First-principles data

When a Ga atom (bonded to 4 O at 1.85 to 1.89 Å) in glassy Ga2O3 (quenched, defect-free, sample ID 6) is calculated with LAK on r²SCAN geometries (remark: such values missed their lab check; a learned potential made the glass), the gallium-71 quadrupolar coupling C_Q is 18.6 MHz. When a Ga atom (with a share of the trapped electrons; neighbours O at 1.87, 1.94 and 1.95 Å; nearest metal Zn at 2.33 Å; 5.92 Å from the defect) at interstitial H (charge -1; as a hydroxyl; nearest metals Zn at 2.3 Å, Ga at 2.4 Å, Zn at 2.9 Å, Ga at 2.9 Å and Ga at 3.1 Å) in amorphous gallium zinc oxide with an atomic Ga:Zn ratio of 2:1 is calculated with r2SCAN (remark: such values missed their lab check; a learned potential made the glass; metals trap two of the electrons; includes a lasting rearrangement of the glass), the gallium-71 quadrupolar coupling C_Q is -25.1 MHz and the EFG tensor asymmetry is 0.17. When a Ga atom (bonded to 5 O at 1.90 to 1.96 Å) in amorphous gallium zinc oxide with an atomic Ga:Zn ratio of 5:1 (quenched, defect-free, sample ID 3) is calculated with LAK on r²SCAN geometries (remark: such values missed their lab check; a learned potential made the glass), the gallium-71 quadrupolar coupling C_Q is 19.1 MHz. When a Ga atom (bonded to 4 O at 1.82 to 1.95 Å) in amorphous indium gallium oxide with an atomic In:Ga ratio of 1:5 (quenched, defect-free, sample ID 4) is calculated with LAK on r²SCAN geometries (remark: such values missed their lab check; a learned potential made the glass), the gallium-71 quadrupolar coupling C_Q is 26.9 MHz. When a Ga atom (bonded to 4 O; to 5 O without the defect; 3.51 Å from the defect) at interstitial H (charge -1; as H on metal; nearest metals Zn at 1.6 Å, Ga at 1.7 Å, Ga at 3.2 Å, Ga at 3.5 Å and Zn at 3.6 Å) in amorphous In-Ga-Zn oxide (In:Ga:Zn = 2:3:1) is calculated with LAK on r²SCAN geometries (remark: such values missed their lab check; a learned potential made the glass; usually not the lowest form at this charge), the gallium-71 quadrupolar coupling C_Q is -30.3 MHz.